Computed values

Calculations on In substituting for Cd (next to 6 Se) in Cd3SSe2 in P-3m1 (1 in 12) with revPBE+D3(BJ) yield a N(E) within ~0.4 eV of EF of 0.073 states/eV per atom.